DFT results

When SrAs2Se2S2 (P1) is calculated with DFT-HSE06, the energy of mixing ΔE_mix (reference states: SrAs2S4 and SrAs2Se4, both in space group P1) is -5.571 meV atom⁻¹.
We ran r2SCAN+SOC on RhPt2Ga2 (P-3m1) and found that its electronic DOS in a window of about ±0.4 eV centered on the Fermi energy is 0.230 states/eV per atom.
When a neutral Au vacancy (site 2 of 2) in KAuCl4 (P21/c) (24-atom cell) is calculated with DFT-r2SCAN, the average outward displacement of the defect's nearest neighbors is -0.080 Å and the greatest distance moved by any host atom is 1.143 Å.
When MgGeSbAs (I212121) is calculated with DFT-HSE06, the theoretical band gap is 1.0 eV.
When Sr2Ag2In (P4/mbm) is calculated with DFT-r2SCAN, the formation enthalpy is -0.3 eV per atom.
We ran DFT-HSE06 on a neutral vacancy on the molybdenum sublattice in Mo2TaW5 (I4/mmm) (simulation box of 32 atoms) and found that its electronic DOS in a window of about ±0.4 eV centered on the Fermi energy is 0.401 states/eV per atom.
When AlGaMgO4 (C2/m) is calculated with DFT-HSE06, the theoretical largest E_g near the Fermi energy is 5.610 eV and the theoretical energy gap between occupied and unoccupied states is 5.610 eV.
We ran r2SCAN+SOC on the FLaPRh (101) surface (P4/nmm) (10.7 Å thick layer) and found that its electronic DOS in a window of about ±0.2 eV centered on the Fermi energy is 0.294 states/eV per atom.
We ran DFT-HSE06 on the In4Mg5Pd4 (101) surface (I4/m) (9.9 Å thick layer) and found that its electronic DOS in a window of about ±0.2 eV centered on the Fermi energy is 0.337 states/eV per atom.
We ran DFT-PBEsol on a substitutional lanthanum impurity at the yttrium site in AgGe4Ni3Y2 (C222) (substitution level 1/6) and found that its energy of substitution is 0.0 eV.
When the (001) surface of Co4Ni5 (I4/mmm) (5.2 Å film) is calculated with DFT-PBEsol, the electronic DOS in a window of about ±0.2 eV centered on the Fermi energy is 1.382 states/eV per atom, the degree of spin polarisation around E_F is -72.29 % and the maximum local spin moment is 1.912 μB.
We ran GAM on a substitutional copper impurity at the gold site in AuIn4Pd5 (P4/mmm) (substitution level 1/4) and found that its electronic DOS in a window of about ±0.4 eV centered on the Fermi energy is 0.326 states/eV per atom.
We ran rVV10 on a freestanding sheet of Br2OY2 (C2/m) (1-layer) and found that its cleavage energy is 0.3 J m⁻².
When ScGe (P21/m) is calculated with DFT-r2SCAN, the Debye temperature Θ_D from the average sound velocity is 436.5 K.
When the O5TiV2 (001) surface (Cmcm) (4.9 Å thick layer) is calculated with HISS (remark: doubtful: this k-mesh is coarse for a metal), the CBM depth below vacuum is 2.4 eV.
As measured, undoped F2Mg (P42/mnm) has a band gap of 12.2 eV. When a substitutional oxygen impurity at the fluorine site in rutile F2Mg (P4_2/mnm) (12.5% O doping) is calculated with DFT-HSE06, the theoretical largest E_g near the Fermi energy is 4.035 eV, the theoretical energy gap between occupied and unoccupied states is 4.035 eV, the total spin magnetic moment of the cell is 1 μB and the maximum local spin moment is 0.814 μB.
We ran DFT-HSE06 on Ta substituting for Os in ZnOsF6 (R-3) (1 in 4) and found that its electronic DOS in a window of about ±0.4 eV centered on the Fermi energy is 0.127 states/eV per atom, its degree of spin polarisation around E_F is -99.86 %, its total spin magnetic moment of the cell is 5 μB and its maximum local spin moment is 1.038 μB.
When the CrF6MgRb (11-20) surface (P312) (7.8 Å thick layer) is calculated with DFT-HSE06, the CBM depth below vacuum is 3.7 eV.
We ran rVV10 on Ge6PbSi4Sn (C2) and found that its theoretical band gap is 0.0 eV.
We ran DFT-r2SCAN on Mo12PbRh3 (Fm-3) and found that its formation enthalpy is 0.1 eV per atom.
When Ga4Ge2Sc3 (P-62m) is calculated with PET-MAD-S 1.6 (machine-learned potential), the G_VRH is 32.84 GPa, the Young's modulus (Voigt–Reuss–Hill average) is 86.63 GPa, the C11 is 130.2 GPa, the C12 is 69.70 GPa, the C13 is 44.14 GPa and the C33 is 141.6 GPa.
When a neutral vacancy on the tantalum sublattice (next to 12 Co and 4 Ta) in ordered Ta0.75Nb0.25Co2 (P-4m2) (relative to the pure elements, supercell of 24 atoms) is calculated with DFT-PBEsol, the E_form is 2.9 eV.
We ran DFT-HSE06 on a neutral vacancy on the zinc sublattice in Ca2Ga2SrZn2 (R-3m) (simulation box of 28 atoms) and found that its electronic DOS in a window of about ±0.4 eV centered on the Fermi energy is 0.312 states/eV per atom.
We ran SevenNet-l3i5 (machine-learned potential) on LaScPd5PtSi (Cm) and found that its B_0 is 132 GPa.